At the PBE level, LaNiGa2(100) surface in Cmmm, orthorhombic (10.7 Å film) shows a WF of 3.76 eV. At the PBEsol level, a (001) film of HfZrSi2 (about 12 Å thick (on the ordered crystal's own axes), with Nb for the outermost Zr) shows an avg. NN distance r_NN of 2.536 angstrom, a vertical height h between the lowest and highest atoms of 10.89 angstrom and a distance from a substituted site to the nearest host atom in the film of 2.497 angstrom. According to r2SCAN, a neutral Cu-on-Al antisite (site 2 of 4) in CuAl7 in C2/m (24-atom cell) has a density of states within about 0.4 eV of the Fermi energy of 0.374 states/eV per atom. According to LDA, the point defect As_Te in Sn2S3Te in P3m1, trigonal (1 in 4) has a density of states within about 0.4 eV of the Fermi energy of 0.243 states/eV per atom. At the TPSS level, the point defect Nb_Mo in W5Mo2 in I4/mmm, tetragonal (10% Nb) shows a density of states within about 0.4 eV of the Fermi energy of 0.486 states/eV per atom. According to PBEsol, the point defect V_Al^0 in AlBP2 in R3m, rhombohedral (28-atom cell) has an average outward displacement of the defect's nearest neighbors of -0.324 angstrom and a largest displacement magnitude among host-lattice atoms of 0.453 angstrom. At the SevenNet-0+D3(BJ) (machine-learned potential) level, SnPbAl4O8 in Pm, monoclinic shows a polycrystalline shear wave velocity of 2.674 km/s and a θ_D^el of 365.7 K. According to MACE-MPA-0+D3(BJ) (machine-learned potential), the point defect V_Sn^0 in cubic perovskite barium metastannate (40-atom cell, from the pure elements) has an energy of formation of 9.82 eV.